First-principles data

Q: What does DFT (LDA) give for ordered In0.1Ga0.1Al0.8As0.8Sb0.2 (space group Pm, no. 6) (remark: doubtful: it includes the strain energy of another functional's geometry)?
A: The mixing enthalpy with respect to R3m InAl4As4Sb and R3m GaAl4As4Sb is -1.092 meV atom⁻¹.